Computed values

Task: estimate the DFT (PBEsol) result for the (100) surface plane of TiNb$_{5}$ [Cmmm, orthorhombic] (slab thickness = 6.9 Å).
Answer: surface energy 2.23 J/m²

Q: What does DFT (PBEsol) give for the (10-10) surface of MgCN2 [R-3m] (7.5 Å film)?
A: The surface energy is 1.44 J/m².

Task: estimate the PET-OMat-S (machine-learned potential) result for the (10$\bar{1}$1) surface plane of Ti$_{3}$Nb$_{2}$Al$_{2}$ [R$\bar{3}$m, rhombohedral] (slab thickness = 7.6 Å).
Answer: surface energy 2.16 J/m²

Task: estimate the SevenNet-l3i5 (machine-learned potential) result for the (010) surface of GaAlN2 [Cm] (4.7 Å film).
Answer: surface energy 1.97 J/m²